Computed values

| Crystal | Symmetry | Case | Functional | Remark | Result | experiment |
|---|---|---|---|---|---|---|
| CrB-type yttrium monosilicide | Cmcm, orthorhombic | - | DFT (r2SCAN) | - | lowest Γ-point phonon frequency excluding acoustic modes (imaginary reported as negative) 152.5 cm⁻¹ | - |
| TiLi4S4 | I-42m, tetragonal | - | DFT (PBEsol) | - | mean atomic volume 20.2 Å³ per atom | - |
| Ni3Y2P4 | P-4m2, tetragonal | - | PET-OMat-S (machine-learned potential) | - | bulk modulus 131 GPa | - |
| AlScSr2O6 | Fm-3m, cubic | - | DFT (r2SCAN) | - | calculated VBM–CBM gap 0.00 eV | - |
| Rh3CoSi8 | P422, tetragonal | - | DFT (PBEsol) | - | N(E) within ~0.4 eV of EF 0.323 states/eV per atom; VRH shear modulus G 79.89 GPa; modulus of elasticity (Hill average) 210.6 GPa; highest zone-center phonon frequency of the computed cell 429.4 cm⁻¹; mixing enthalpy with respect to I4/mcm CoSi2 and I4/mcm RhSi2 16.49 meV atom⁻¹; polycrystalline Poisson's ratio ν (Hill average) 0.318 | - |
| Fe3Al (triiron aluminide) | Fm-3m, cubic | ε_biax = +1.2% in the (111) plane | DFT (PBEsol) | - | mean atomic volume 11.6 Å³ per atom | - |
| AgHS | Aem2, orthorhombic | ε_biax = +1.5% in the (100) plane | DFT (LDA) | doubtful: it relaxed to a cell whose proportions differ from the given one's by over 8%; without LO-TO splitting | ω_max(Γ) 2114 cm⁻¹ | - |
| wurtzite CdSe | P63mc | +2% biaxial strain in the (10-10) plane | PBEsol+D3 | - | calculated VBM–CBM gap 0.46 eV | unstrained CdSe (wurtzite, P63mc): band gap = 1.73 eV |
| rutile TiO2 | P42/mnm | +5.4% shear strain between [110] and [001] | DFT (r2SCAN) | doubtful: two programs disagree under PBEsol | lowest Γ-point phonon frequency excluding acoustic modes (imaginary reported as negative) -101.3 cm⁻¹ | - |
| cubic Cs2NaAlF6 | Fm-3m | - | PET-OMat-S (machine-learned potential) | - | lowest Γ-point phonon frequency excluding acoustic modes (imaginary reported as negative) 78.86 cm⁻¹ | - |
| Al2GaB2N5 | Cm, monoclinic | - | DFT (r2SCAN) | - | mean interatomic distance between aluminum and its 4 nearest neighbouring atoms 1.863 Å | - |
| PdSi2 | Pnnm | - | hybrid DFT (HSE06) | - | calculated VBM–CBM gap 0.00 eV | - |
| CaAuSb | P63mc | -2.4% uniaxial strain along [1-100] | DFT (r2SCAN) | without LO-TO splitting | ω_max(Γ) 211 cm⁻¹ | - |
| AlInMgTe4 | I-4, tetragonal | - | DFT (r2SCAN) | without LO-TO splitting | ω_max(Γ) 319 cm⁻¹ | - |
| Bi3InAlGa3Sb2 | P1, triclinic | - | DFT (PBEsol) | - | highest zone-center phonon frequency of the computed cell 287.0 cm⁻¹; mixing enthalpy with respect to C2 Ga3Al2Bi3Sb2 and C2 Ga3In2Bi3Sb2 0.724 meV atom⁻¹ | - |
| LiAgTe | F-43m | - | M11-L | - | calculated VBM–CBM gap 2.07 eV | - |
| L12 NbZn3 | Pm-3m | - | DFT (r2SCAN) | - | formation energy -0.20 eV per atom | - |
| GaInZrTi | P4mm, tetragonal | - | TPSS | - | N(E) within ~0.2 eV of EF 0.727 states/eV per atom; Fermi velocity averaged over the Fermi surface 3.497 10⁵ m/s | - |
| ZnSiPSb | Cc | +1.5% biaxial strain in the (001) plane | DFT (PBEsol) | doubtful | static relative permittivity 16.0 | - |
| L12 Pt3Zr | - | (001) biaxial strain, ε∥ = +1.5%, ε⊥ = 0 | hybrid DFT (HSE06) | - | calculated VBM–CBM gap 0.00 eV | - |
| InMnP | P4/nmm | - | hybrid DFT (HSE06) | - | lowest Γ-point phonon frequency excluding acoustic modes (imaginary reported as negative) 94.05 cm⁻¹ | - |
| HfWNbC3 | P3m1, trigonal | - | r²SCAN+rVV10 | - | N(E) within ~0.2 eV of EF 0.413 states/eV per atom | - |
| Al4MgSr | P6/mmm, hexagonal | +1% uniaxial deformation along [11-20] | DFT (r2SCAN) | doubtful: the k-mesh, or the interpolation on it, may be too coarse | crystallographic density Dx 2.704 g/cm3; mean NN distance 2.848 Å; shortest Sr–neighbor distance in the first coordination shell 3.443 Å; average lateral strain -0.378 % | - |
| CdK2Br2Cl2 | C2/m, monoclinic | (001) biaxial strain, ε∥ = -2.25%, ε⊥ = 0 | DFT (r2SCAN) | - | strain energy 4.324 meV atom⁻¹; mean in-plane normal stress in the tension-positive convention -1.056 GPa | - |
| wolframite-type scandium tantalate | P2/c, monoclinic | -3% uniaxial deformation along [010] | DFT (PBEsol) | - | static relative permittivity 24.0 | - |
| Nb2RuMo | C2/m | - | SG4 | - | mean atomic volume 15.8 Å³ per atom | - |
| Sc2Se | P6_3mc, hexagonal | at the lattice parameters of Sc2S | MACE-MPA-0 (machine-learned potential) | without LO-TO splitting | ω_max(Γ) 271 cm⁻¹ | - |
| Hf2SiAs3 | P-4m2 | - | DFT (r2SCAN) | - | N(E) within ~0.2 eV of EF 0.283 states/eV per atom; direction-averaged ωp 3.883 eV; ħω_p,ab 4.551 eV; unscreened plasma frequency along c 1.953 eV; ρ0λ averaged over transport directions 22.16 10⁻¹⁶ Ω m²; resistivity–mean free path product in the basal plane 16.46 10⁻¹⁶ Ω m² | - |
| SnGa3CN3 | Pm, monoclinic | - | hybrid DFT (HSE06) | - | calculated VBM–CBM gap 1.77 eV | - |
| RhRbS2 | R-3m, rhombohedral | - | PET-MAD-S 1.6 (machine-learned potential) | - | formation energy -0.95 eV per atom | - |
| Al4GeO8 | C2/m | +2% uniaxial strain along [100] | DFT (r2SCAN) | - | mean atomic volume 10.0 Å³ per atom | - |
| VNbMnO6 | P1, triclinic | at the lattice parameters of CuNbVO6 | DFT (PBEsol) | - | mean NN distance 1.809 Å; mean bond length between the Mn site and its 4 nearest neighbours 1.963 Å | - |